PBEsol run on 4H-Ag (11-20) (P63/mmc, no. 194), thickness t = 5.7 Å (remark: doubtful) finished: density of states within about 0.2 eV of the Fermi level = 0.435 states/eV per atom
MS-PBEl run on LaScAgGa, (110)-oriented slab, roughly 13 angstroms thick finished: density of states within about 0.2 eV of the Fermi level = 0.802 states/eV per atom
rev-vdW-DF2 run on BaGa3Al (100) (I4mm, no. 107), thickness t = 6.8 Å finished: density of states within about 0.2 eV of the Fermi level = 0.574 states/eV per atom
r2SCAN+rVV10 run on AgCd (Pm-3m), (110) surface, 14.1 Å film (remark: doubtful) finished: density of states within about 0.2 eV of the Fermi level = 0.288 states/eV per atom
HSE03 run on Ba2Sr6Au (111) (Fm-3m, no. 225), thickness t = 7.0 Å (remark: doubtful) finished: density of states within about 0.2 eV of the Fermi level = 0.994 states/eV per atom
r²SCAN run on CoPt3 (11-20) (R-3m, no. 166), thickness t = 8.2 Å finished: density of states within about 0.2 eV of the Fermi level = 0.958 states/eV per atom, spin polarisation near the Fermi level = -42.23 %, largest spin moment on one atom = 2.291 μB
HSE12s run on VHfNbC3 (P3m1) finished: density of states within about 0.2 eV of the Fermi level = 0.218 states/eV per atom
LDA run on MnIr3 (P-6m2), (11-20) surface, 6.7 Å film (remark: doubtful) finished: density of states within about 0.2 eV of the Fermi level = 1.375 states/eV per atom, spin polarisation near the Fermi level = 17.25 %, largest spin moment on one atom = 3.496 μB
r2SCAN+D3(BJ)-ATM run on VW (Cmmm, no. 65) finished: density of states within about 0.2 eV of the Fermi level = 0.889 states/eV per atom, mean Fermi velocity = 5.039 10⁵ m/s
PBEsol run on Cr4Fe (C2/m, no. 12) finished: density of states within about 0.2 eV of the Fermi level = 0.939 states/eV per atom, spin polarisation near the Fermi level = 15.32 %, shear modulus (Hill average) = 126.0 GPa, Young's modulus (Hill average) = 326.4 GPa, largest spin moment on one atom = 1.605 μB, Poisson's ratio (Hill average) = 0.295
HSE06 run on AuAg3In (R3m, no. 160) finished: density of states within about 0.2 eV of the Fermi level = 0.285 states/eV per atom
HSE06 run on Ag6Cu (11-20) (R-3m, no. 166), thickness t = 5.7 Å finished: density of states within about 0.2 eV of the Fermi level = 0.274 states/eV per atom
r²SCAN run on WRhPt3Ni (Cmcm), (010) surface, 14.0 Å film finished: density of states within about 0.2 eV of the Fermi level = 1.020 states/eV per atom
r²SCAN run on TiFeCoSn (F-43m), (110) surface, 4.2 Å film (remark: doubtful) finished: density of states within about 0.2 eV of the Fermi level = 0.789 states/eV per atom, spin polarisation near the Fermi level = -30.41 %, largest spin moment on one atom = 2.719 μB
HSE06 run on Sc3Au2Ga4 (001) (C2/m, no. 12), thickness t = 21.9 Å finished: density of states within about 0.2 eV of the Fermi level = 0.319 states/eV per atom
SCAN+rVV10 run on TiAu3Zn2 (P4/mmm, no. 123) finished: density of states within about 0.2 eV of the Fermi level = 0.426 states/eV per atom, spin polarisation near the Fermi level = 8.46 %, largest spin moment on one atom = 0.721 μB